DFT results

Calculations on a neutral Sn vacancy (site 4 of 6) in Sn3Ge3Si (Cm) (42-atom cell) with HSE12 (remark: doubtful) yield a density of states within about 0.4 eV of the Fermi level of 0.105 states/eV per atom.

With DFT-r2SCAN, we obtain for Ca2PdNiAs4 (calcium palladium nickel arsenide) (Pm, #6) a density of states within about 0.4 eV of the Fermi level of 0.365 states/eV per atom.

Calculations on Hf substituting for Ca (next to 12 Al, 3 Ba and 1 Ca) in BaCa3Al8 (P3m1) (1 in 9) with DFT-HSE06 yield a density of states within about 0.4 eV of the Fermi level of 0.407 states/eV per atom.

With DFT-PBEsol, we obtain for a B atom occupying a C lattice site (B_C) in TiCr2AlC2 (chromium titanium aluminium carbide) (P63/mmc, #194) (1 in 16) a density of states within about 0.4 eV of the Fermi level of 0.687 states/eV per atom, a spin polarisation near the Fermi level of 12.47 %, a net spin moment of the cell of 9.377 μB and a largest spin moment on one atom of 0.704 μB.